First-principles data

At the DFT-r2SCAN level, ZrOsIrAl (F-43m) shows a mass per unit volume of 13.28 g cm⁻³, an average distance from each atom to its closest neighbor of 2.729 Å, a cell parameter a of 6.303 Å and an average Zr-site bond length (8 nearest neighbors) of 2.729 Å.
At the DFT-r2SCAN level, NaBaSeF (P4/nmm) shows a mass per unit volume of 4.418 g cm⁻³, an average distance from each atom to its closest neighbor of 2.765 Å, a cell parameter a of 4.437 Å, a c-axis lattice parameter of 9.861 Å and an average Se-site bond length (4 nearest neighbors) of 2.876 Å.